Formula & Symmetry & Case & Functional & Remark & Result \\
\hline
Ga3BP4 & R3m & - & r2SCAN meta-GGA & - & volume 18.1 Å³ per atom \\
AuPtRhSc & Pmmm & - & HSE06 hybrid DFT & - & theoretical band gap 0.00 eV \\
GaNi$_{2}$Sc$_{3}$ & P4/mmm & - & r2SCAN meta-GGA & - & resistivity times mean free path, ρλ (along c) 13.81 10⁻¹⁶ Ω m² \\
NbTiO$_{4}$ & I$\bar{4}$m2 & uniaxially strained by +2% along [001] & AM05 & - & volume 12.5 Å³ per atom \\
SnLu$_{2}$MgO$_{6}$ & R$\bar{3}$ & with the lattice vectors of MgLa$_{2}$SnO$_{6}$ & DFT-LDA & without LO-TO splitting & top optical phonon 631 cm⁻¹ \\
CuYAs & P$\bar{6}$m2 & - & WC & - & density of states within about 0.2 eV of the Fermi level 0.489 states/eV per atom; mean Fermi velocity 4.547 10⁵ m/s \\
Zr$_{3}$SSe$_{5}$ & P3m1 & (0001) biaxial strain, ε = +1% & PET-OMat-S+D3(BJ) (machine-learned potential) & - & energy relative to the unstrained cell 1.915 meV/atom; mean in-plane stress, positive in tension 1.244 GPa \\
W$_{3}$Ta$_{2}$Zr & P2/m & - & GGA-PBEsol & - & density of states within about 0.2 eV of the Fermi level 0.996 states/eV per atom; shear modulus (Hill average) 63.38 GPa; Young's modulus (Hill average) 174.1 GPa; Drude plasma energy (mean over directions) 6.654 eV; resistivity times mean free path, ρλ (mean over directions) 6.509 10⁻¹⁶ Ω m²; Poisson's ratio (Hill average) 0.374 \\
ReTiSeTe$_{3}$ & P3m1 & - & DFT-LDA & doubtful & net moment 0.00 μB per atom \\
Ti4NbCo & P4/mmm & +6.75% shear strain between [001] and [100] & r2SCAN meta-GGA & - & density of states within about 0.2 eV of the Fermi level 1.028 states/eV per atom; spin polarisation near the Fermi level 2.53 %; energy relative to the unstrained cell 12.70 meV/atom; shear stress 3.693 GPa \\
RhNiIn2 & Fm-3m & - & HSE06 hybrid DFT & - & theoretical band gap 0.00 eV \\
Zn$_{4}$MgSSe$_{4}$ & I$\bar{4}$m2 & - & PET-OMAD-S+D3(BJ) (machine-learned potential) & - & bulk modulus 66 GPa \\